First-principles data

rev-vdW-DF2 predicts that In2Zn2Lu3Y (I4mm, No. 107) (remark: doubtful: it includes the strain energy of another functional's geometry) has an energy of mixing from Y2ZnIn and Lu2ZnIn in the P4/mmm structure of -1.366 meV/atom.